Computed values

We ran binary-encounter-Bethe (BEB) theory on G0W0 levels//ωB97X-D3(BJ) on gaseous MnCp(CO)2(N2) (name: dicarbonyl(cyclopentadienyl)(dinitrogen)manganese) (remark: not checked against measurements) and found that its maximum total electron ionization cross section σ<sub>max</sub> is 24.9 Å² and its electron energy E<sub>max</sub> at peak ionization cross section is 86 eV.